DFT results

PdAu₂F₅ (C2/m), ε = +2% along [100], all other strain components zero by r2SCAN+D3(BJ) (remark: doubtful) → density of states within about 0.2 eV of the Fermi level 0.247 states/eV per atom, energy relative to the unstrained cell 2.500 meV/atom
CoFe2Zn (P4mm) by BLYP → density of states within about 0.2 eV of the Fermi level 0.977 states/eV per atom, mean Fermi velocity 1.923 10⁵ m/s, spin polarisation near the Fermi level -51.48 %, largest spin moment on one atom 2.443 μB
Sn₂Zn₃S₃Se₂ (R3m) by r²SCAN → density of states within about 0.2 eV of the Fermi level 0.114 states/eV per atom
CaMgPd₂Si₂ (P3̄m1), +1% axial strain in the [112̄0] direction by rSCAN → density of states within about 0.2 eV of the Fermi level 0.394 states/eV per atom
CoAsS₃ (C2/m) by LDA → density of states within about 0.2 eV of the Fermi level 0.063 states/eV per atom
LaPdSi₂ (Cmcm) by SG4 → density of states within about 0.2 eV of the Fermi level 0.413 states/eV per atom
Na5CuN2 (I4/mmm), at 6 GPa by GGA-PBEsol → density of states within about 0.2 eV of the Fermi level 0.356 states/eV per atom
Sc₅Pt₄Li (P4/mmm) by r²SCAN → density of states within about 0.2 eV of the Fermi level 0.609 states/eV per atom
LaAu4Al3 (P4/mmm), on the lattice of LaAu4Ga3 by r2SCAN+rVV10 (remark: doubtful) → density of states within about 0.2 eV of the Fermi level 0.491 states/eV per atom
Sc₃Au₂Zn₂In₂ (Cm), using the Sc₃Au₂Al₂Zn₂ cell parameters by GGA-PBEsol → density of states within about 0.2 eV of the Fermi level 0.576 states/eV per atom, shear modulus (Hill average) 54.84 GPa, Young's modulus (Hill average) 144.3 GPa, Poisson's ratio (Hill average) 0.315, longitudinal speed of sound in a polycrystal 4.663 km/s, transverse speed of sound in a polycrystal 2.421 km/s
A15 Zr₃Au, -1% biaxial strain parallel to (110) by r²SCAN → density of states within about 0.2 eV of the Fermi level 0.964 states/eV per atom, energy relative to the unstrained cell 2.536 meV/atom, mean in-plane stress, positive in tension -2.017 GPa
AgZnTe₂ (I4̄2d), ε = +3% along [110], all other strain components zero by HSE → density of states within about 0.2 eV of the Fermi level 0.591 states/eV per atom
La₂Ir₄GeSi₃ (P4̄m2), -1.2% biaxial strain parallel to (001) by N12 (remark: doubtful) → density of states within about 0.2 eV of the Fermi level 0.600 states/eV per atom
NbSiC₂ (R3m) by r2SCAN-L → density of states within about 0.2 eV of the Fermi level 0.482 states/eV per atom, mean Fermi velocity 3.124 10⁵ m/s
Cu2HgSnSTe3 (Cm), +2% uniaxial strain along [010] by GGA-PBEsol → density of states within about 0.2 eV of the Fermi level 0.077 states/eV per atom, energy relative to the unstrained cell 1.836 meV/atom, uniaxial stress, positive in tension 1.136 GPa
CoCu2Al3 (P-3m1), on the lattice of PtCu2Al3 by HSE → density of states within about 0.2 eV of the Fermi level 0.211 states/eV per atom
FeCoSi (P6₃/mmc), using the FeCoGa cell parameters by PBEsol+SOC → density of states within about 0.2 eV of the Fermi level 1.106 states/eV per atom, largest spin moment on one atom 2.141 μB, largest orbital moment on one atom, in size 0.060 μB
Cu4NiSn (C2), on the lattice of Cu4AuSn by TM → density of states within about 0.2 eV of the Fermi level 0.434 states/eV per atom
Ti2ZrSe2Te4 (P3m1), +0.8% biaxial strain in the (0001) plane by r2SCAN+rVV10 → density of states within about 0.2 eV of the Fermi level 0.510 states/eV per atom, energy relative to the unstrained cell 1.231 meV/atom, mean in-plane stress, positive in tension 0.891 GPa
HfPt₃ (Pm3̄m), using the CrPt₃ cell parameters by GGA-PBEsol → density of states within about 0.2 eV of the Fermi level 0.071 states/eV per atom, shear modulus (Hill average) 176.3 GPa, Young's modulus (Hill average) 461.5 GPa, elastic constant C11 576.7 GPa, elastic constant C12 314.0 GPa, elastic constant C44 214.8 GPa
Nb₅Se₄ (I4/m), +1.5% axial strain in the [100] direction by GGA-PBEsol → density of states within about 0.2 eV of the Fermi level 0.528 states/eV per atom, energy relative to the unstrained cell 1.122 meV/atom, uniaxial stress, positive in tension 1.419 GPa
CrPt₂ (Immm) by SOGGA (remark: not the ground state; doubtful) → density of states within about 0.2 eV of the Fermi level 0.822 states/eV per atom, mean Fermi velocity 3.784 10⁵ m/s
Hf₂BiN (R3m) by AM05 → density of states within about 0.2 eV of the Fermi level 0.459 states/eV per atom, mean Fermi velocity 5.455 10⁵ m/s
ZrTiPd2Si4 (Pm), +1.5% biaxial strain in the (001) plane by r2SCAN+rVV10 → density of states within about 0.2 eV of the Fermi level 0.372 states/eV per atom